Computed values

Calculations on Y3ScO4(O2)2 (space group C2/m) with r2SCAN+rVV10 yield a formation energy per atom of -3.19 eV atom⁻¹.

With DFT (r2SCAN), we obtain for V3Ag (space group P4/nmm) a formation energy per atom of 0.07 eV atom⁻¹.

With DFT (r2SCAN), we obtain for ZrTiN2 (space group R-3m) a formation energy per atom of -1.89 eV atom⁻¹.

Calculations on Sr3Bi3O7 (space group P21/m) with r2SCANh yield a formation energy per atom of -2.08 eV atom⁻¹.

With r2SCAN+rVV10, we obtain for ZnAl6As4Se4 (space group I-42m) a formation energy per atom of -0.77 eV atom⁻¹.

With r2SCAN+rVV10, we obtain for Hg4CdSe5 (space group I-4m2) a formation energy per atom of -0.33 eV atom⁻¹.

Calculations on Ni2Pt3 (space group P4/m) with DFT (r2SCAN) yield a formation energy per atom of -0.10 eV atom⁻¹.

Calculations on KBa4GaAs2Te3 (space group P21/c) with r2SCAN+rVV10 yield a formation energy per atom of -1.51 eV atom⁻¹.

Calculations on LuSn2NbO6 (space group R3m) with DFT (r2SCAN) yield a formation energy per atom of -2.46 eV atom⁻¹.

With hybrid DFT (HSE06), we obtain for TiGe2O6 (space group P42/mnm) a formation energy per atom of -2.16 eV atom⁻¹.

Calculations on CaSn2O4 (space group Imma) with DFT (r2SCAN) yield a formation energy per atom of -2.07 eV atom⁻¹.

With r2SCAN+rVV10, we obtain for MoN2 (space group R-3m) a formation energy per atom of -0.22 eV atom⁻¹.

With DFT (r2SCAN), we obtain for Zr6IrGa2 (space group P-62m) a formation energy per atom of -0.58 eV atom⁻¹.

With DFT (r2SCAN), we obtain for Ag7MnTiV7O8F32 (space group P1) a formation energy per atom of -2.55 eV atom⁻¹.

With HSEsol, we obtain for Na2PaTaO6 (space group P21/c) a formation energy per atom of -3.01 eV atom⁻¹.

With r2SCAN+rVV10, we obtain for KLiY2Ge2S6 (space group P21/m) a formation energy per atom of -1.49 eV atom⁻¹.

With r2SCAN+rVV10, we obtain for PuB6O12 (space group R-3) a formation energy per atom of -2.49 eV atom⁻¹.

With DFT (r2SCAN), we obtain for Na5Li(O2)(SO4)2 (space group I4mm) a formation energy per atom of -1.80 eV atom⁻¹.

With DFT (r2SCAN), we obtain for KSc2Hf2N5 (space group R-3m) a formation energy per atom of -1.84 eV atom⁻¹.

With r2SCAN+U, we obtain for Ba2TaMoO6 (space group Fm-3m) a formation energy per atom of -3.11 eV atom⁻¹.

Calculations on Li2FeAlO4 (space group Pc) with r2SCAN+U yield a formation energy per atom of -2.47 eV atom⁻¹.

With r2SCAN0, we obtain for Sr16AuZr7O32 (space group P-1) a formation energy per atom of -3.21 eV atom⁻¹.

Calculations on Be6TeS5 (space group P3m1) with DFT (r2SCAN) yield a formation energy per atom of -1.01 eV atom⁻¹.

With DFT (r2SCAN), we obtain for ScNiAs (space group Pnma) a formation energy per atom of -1.09 eV atom⁻¹.